Computed values

baddeleyite-type HfO2, Pd_{Hf} center by r2SCAN meta-GGA → Bader charge of the Pd atom in charge state 0 1.52 e, Bader charge of the Pd atom in charge state -1 1.32 e, Bader charge of the Pd atom in charge state -2 0.93 e, Bader charge of the Pd atom in charge state -3 0.60 e, Bader charge of the Pd atom in charge state -4 0.09 e
sinoite (Si2ON2), Pd_{Si} center by r2SCAN meta-GGA → Bader charge of the Pd atom in charge state +2 1.30 e, Bader charge of the Pd atom in charge state +1 1.23 e, Bader charge of the Pd atom in charge state -1 1.02 e, Bader charge of the Pd atom in charge state -3 0.33 e, Bader charge of the Pd atom in charge state -4 -0.09 e
α-PdCl2(110) surface, top Pd atom (originally bonded to 4 Cl) carrying 1 NH3, 1.55 nm² cell by r2SCAN+rVV10 → atoms-in-molecules (AIM) Bader charge of Pd 0.72 e, sum of the Bader charges of the ligands 0.25 e, outward displacement Δz of the palladium atom 0.02 Å, d_min(Pd–surface) 2.31 Å, number of unbroken bonds between the Pd atom and the surface 3